- CdZn3S3Te (Imm2): PET-OMat-S (machine-learned potential) Voigt–Reuss–Hill shear modulus 24.14 GPa, aggregate Young's modulus Y (VRH) 63.20 GPa, frequency of the highest optical mode at Γ in the computed cell 288.7 cm^-1, VRH Poisson's ratio 0.309, vL (polycrystal) 4.346 km/s, transverse wave speed cT in a polycrystalline solid 2.284 km/s
- Pd2Si (P-62m): MACE-MPA-0 (machine-learned potential) Voigt–Reuss–Hill shear modulus 49.48 GPa, aggregate Young's modulus Y (VRH) 135.6 GPa, C11 231.9 GPa, C12 152.3 GPa, C13 153.7 GPa, C33 188.2 GPa
- InAu5Sb2 (P21/m): PET-OMAD-S (machine-learned potential) Voigt–Reuss–Hill shear modulus 12.70 GPa, aggregate Young's modulus Y (VRH) 36.06 GPa, VRH Poisson's ratio 0.420, vL (polycrystal) 2.652 km/s, transverse wave speed cT in a polycrystalline solid 0.985 km/s, ΘD (elastic) 120.1 K
- Mg2GaAl2InO8 (Cm): MACE-MPA-0 (machine-learned potential) Voigt–Reuss–Hill shear modulus 80.15 GPa, aggregate Young's modulus Y (VRH) 206.2 GPa, frequency of the highest optical mode at Γ in the computed cell 677.2 cm^-1, formation energy referenced to the R3m phases of Mg2GaAl3O8 and Mg2GaIn3O8 43.50 meV per atom, VRH Poisson's ratio 0.286, vL (polycrystal) 7.648 km/s
- Mo12CoIr3 (Fm-3): PET-OMat-S (machine-learned potential) Voigt–Reuss–Hill shear modulus 83.81 GPa, aggregate Young's modulus Y (VRH) 227.2 GPa, frequency of the highest optical mode at Γ in the computed cell 271.2 cm^-1, formation energy referenced to the Pm-3n phases of Mo3Ir and Mo3Co -0.326 meV per atom, VRH Poisson's ratio 0.355, vL (polycrystal) 5.538 km/s
- SnPbGe6Se6Te2 (Pm): MACE-MPA-0 (machine-learned potential) Voigt–Reuss–Hill shear modulus 11.57 GPa, aggregate Young's modulus Y (VRH) 30.63 GPa, frequency of the highest optical mode at Γ in the computed cell 186.2 cm^-1, VRH Poisson's ratio 0.324, vL (polycrystal) 2.737 km/s, transverse wave speed cT in a polycrystalline solid 1.397 km/s
- CdGa2HfO6 (P-3m1): GGA-PBEsol Voigt–Reuss–Hill shear modulus 56.82 GPa, aggregate Young's modulus Y (VRH) 154.0 GPa, C11 233.2 GPa, C12 124.6 GPa, C13 154.7 GPa
- La4Si3 (I-43d): GGA-PBEsol Voigt–Reuss–Hill shear modulus 31.39 GPa, aggregate Young's modulus Y (VRH) 78.87 GPa, C11 105.7 GPa, C12 28.07 GPa, C44 27.24 GPa, VRH Poisson's ratio 0.256
- RbKN6 (I422): HSE Voigt–Reuss–Hill shear modulus 10.54 GPa, aggregate Young's modulus Y (VRH) 26.73 GPa, formation energy referenced to the I4/mcm phases of KN3 and RbN3 4.012 meV per atom, VRH Poisson's ratio 0.268, vL (polycrystal) 3.743 km/s, transverse wave speed cT in a polycrystalline solid 2.106 km/s
- Pb6S2Te3Se (Cm): GGA-PBEsol Voigt–Reuss–Hill shear modulus 28.34 GPa, aggregate Young's modulus Y (VRH) 71.59 GPa, frequency of the highest optical mode at Γ in the computed cell 182.8 cm^-1, formation energy referenced to the P-3m1 phases of Pb3STe2 and Pb3SSe2 5.136 meV per atom, VRH Poisson's ratio 0.263, vL (polycrystal) 3.276 km/s
- TiPt7 (I4/mmm): MACE-MPA-0 (machine-learned potential) Voigt–Reuss–Hill shear modulus 82.50 GPa, aggregate Young's modulus Y (VRH) 222.9 GPa, C11 333.8 GPa, C12 215.7 GPa, C13 204.4 GPa, C33 330.3 GPa
- Cs2TaBr4I2 (I4/mmm): r²SCAN Voigt–Reuss–Hill shear modulus 6.11 GPa, aggregate Young's modulus Y (VRH) 15.48 GPa, C11 20.86 GPa, C12 5.01 GPa, C13 8.06 GPa, C33 15.57 GPa
- Zr2MoRh (Fm-3m): PET-MAD-S 1.6 (machine-learned potential) Voigt–Reuss–Hill shear modulus 58.25 GPa, aggregate Young's modulus Y (VRH) 154.1 GPa, C11 274.1 GPa, C12 79.83 GPa, C44 40.83 GPa, VRH Poisson's ratio 0.322
- cadmium(II) selenide (P42/mnm): Stillinger-Weber (force field) Voigt–Reuss–Hill shear modulus 23.69 GPa, aggregate Young's modulus Y (VRH) 61.57 GPa, C11 71.10 GPa, C12 41.35 GPa, C13 34.38 GPa, C33 100.7 GPa [observed: CdSe (P63mc): shear modulus = 15.3 GPa, Young's modulus = 42 GPa]
- Nb2CoRuAl (C2/c): PET-OMat-S (machine-learned potential) Voigt–Reuss–Hill shear modulus 46.36 GPa, aggregate Young's modulus Y (VRH) 128.4 GPa, frequency of the highest optical mode at Γ in the computed cell 398.2 cm^-1, formation energy referenced to the Immm phases of Nb2Co2Al and Nb2Ru2Al 3.123 meV per atom, VRH Poisson's ratio 0.385, vL (polycrystal) 5.590 km/s
- Cu4Sb4SeS3Te4 (Pm): MACE-MPA-0+D3(BJ) (machine-learned potential) Voigt–Reuss–Hill shear modulus 13.13 GPa, aggregate Young's modulus Y (VRH) 35.67 GPa, frequency of the highest optical mode at Γ in the computed cell 228.3 cm^-1, formation energy referenced to the R-3m phases of CuSbSeTe and CuSbSTe -0.719 meV per atom, VRH Poisson's ratio 0.359